Calculated properties

According to PBEsol ΔSCF on r2SCAN+rVV10 geometries, a P atom (bonded to 3 C, and to Cu of the surface) of intact adsorbed PMe3 on Cu(111) (clean surface) (1.14 nm⁻² coverage) (remark: its lab check passed, but had no case like this) has a P 2p3/2 binding energy (referenced to the Fermi level, calibrated to one measured line) of 130.87 eV.